bare monoclinic HfO2(-111), surface Hf atom (bonded to 6 O, and to N of the adsorbate; 1.3 Å below the adsorbate-free surface's top heavy atom; one of 3 alike) beside the adsorbed product of the step ZrCp(NMe2)3 → Zr(C5H5)(NMe2)2* + NMe2*, coverage 0.76 per nm² by r2SCAN ΔSCF on r2SCAN+rVV10 geometries (remark: its lab check passed, but had no case like this; its calibration, in a metal, may not carry over; the product may have lower forms; less sure for a transition metal in a compound) → Hf 4f7/2 binding energy (referenced to the vacuum level of the adsorbate-free surface, calibrated to one measured line) 21.54 eV